transition-state theory on r²SCAN+rVV10 (no better than guessing on published processes) run on bare W(110) versus methylated amorphous SiO2 (a model of SiOCH), with 2.8 Si-CH3 and 1.4 OH per nm², initial uptake of bis(ethylcyclopentadienyl)ruthenium after the inhibitor butanal (100 Pa; a full layer wherever it stays), precursor supplied at 10 Pa (remark: this method missed its lab check on sticking probabilities; first steps on ideal surfaces, not a film's selectivity; one patch of a glass that a learned potential made; the slab may have a lower form; this approach missed its lab check on selectivity; uptake on SiOCH may be too high; uptake on W(110) may be too high) finished: log10 of the uptake rate on W(110) over that on SiOCH (250 °C) = 0.9, log10 of the uptake rate on W(110) over that on SiOCH (350 °C) = -0.2